1. NbVCu<sub>2</sub>Ge<sub>4</sub> (space group P4mm), tantalum substituting for vanadium, 1 in 4: PBEsol substitutional energy -0.2 eV
2. Ca<sub>2</sub>Rh<sub>3</sub>Al (space group R-3m), indium substituting for aluminum, 1 in 4: r2SCAN substitutional energy 0.7 eV
3. C54-titanium disilicide, lutetium substituting for titanium, 1 in 12: r2SCAN substitutional energy 1.5 eV
4. MgYRh (space group P31m), hafnium substituting for yttrium, 1 in 9: r2SCAN+D3(BJ)-ATM+SOC (remark: doubtful: it includes the strain energy of another functional's geometry) substitutional energy 0.6 eV
5. CaRuPd<sub>2</sub>Ga<sub>4</sub> (space group R-3m), hafnium substituting for calcium, 1 in 4: HSE06 substitutional energy 0.7 eV
6. YHfGe (space group P4/nmm), scandium substituting for hafnium, 1 in 8: optB88-vdW (remark: doubtful: it includes the strain energy of another functional's geometry) substitutional energy -0.1 eV
7. Pd<sub>5</sub>Au<sub>4</sub>Ag<sub>2</sub> (space group P-1), platinum substituting for silver, 1 in 6: PBEsol substitutional energy 0.4 eV
8. RbCu<sub>2</sub>VS<sub>4</sub> (space group Ama2), thallium substituting for rubidium, 1 in 4: HSE06 substitutional energy 2.0 eV